Simulation summary

Calculations on the recoil ejection of SiHCl2 from the surface of HCl-treated Si(110) (starting termination of one H per top Si, uptake of 3.2 HCl per nm²) (SiHCl₂ recoiling as a unit along the outward normal, bound to the surface by 1 Si–Si bond, its Si initially 1.43 Å below the uppermost atom, 1.25 nm² supercell at 0 K) with DFT (r2SCAN) yield a length of its Si-Si bond to the surface (before the kick) of 2.34 Å, an intragroup Si-H bond length before the kick of 1.47 Å, a mean internal Si-Cl bond length of the group before the kick of 2.05 Å and a total Bader charge of the group before recoil of -0.22 e.